According to HSE06 hybrid DFT, BaAg2F6 (C2/c, no. 15) has a calculated least direct gap of 3.11 eV.
According to r2SCAN+rVV10, CsPb2PdBr8 (P-1, no. 2) has a calculated least direct gap of 0.73 eV and a calculated band gap with spin-orbit coupling of 0.58 eV.
At the r2SCAN+rVV10 level, PbCeAg2Br8 (P-1, no. 2) shows a calculated least direct gap of 0.42 eV and a calculated band gap with spin-orbit coupling of 0.34 eV.
At the r2SCAN meta-GGA level, CsTlZnF6 (Imma) shows a calculated least direct gap of 2.10 eV and a calculated band gap with spin-orbit coupling of 2.11 eV.